BaAu2GeS4 in C2221, orthorhombic by r2SCAN -> C11 91.5 GPa, C12 31.1 GPa, C13 29.0 GPa, C22 43.6 GPa, C23 21.7 GPa, C33 39.1 GPa
Ti2Nb3Si4 in P21/c, monoclinic by r2SCAN -> C44 99.2 GPa, C55 92.8 GPa, C66 119 GPa, C15 10.1 GPa, C25 -2.3 GPa, C35 -8.6 GPa
IrAsS in Pca21, orthorhombic by r2SCAN -> C11 399 GPa, C12 72.4 GPa, C13 73.8 GPa, C22 403 GPa, C23 72.6 GPa, C33 401 GPa
LaNiZr2N4 in Cmcm by r2SCAN -> C44 114 GPa, C55 99.7 GPa, C66 113 GPa
CaMg3Zn in P21/m, monoclinic by r2SCAN -> C46 -2.0 GPa
Cu2Au2Zn in C2/m, monoclinic by r2SCAN -> C11 179 GPa, C12 141 GPa, C13 122 GPa, C22 175 GPa, C23 136 GPa, C33 185 GPa
LaOs4As12 in Im-3, cubic by r2SCAN -> C11 281 GPa, C12 76.6 GPa, C44 83.1 GPa
Mg4CoSn in Immm by r2SCAN -> C11 113 GPa, C12 20.5 GPa, C13 19.5 GPa, C22 71.3 GPa, C23 38.8 GPa, C33 116 GPa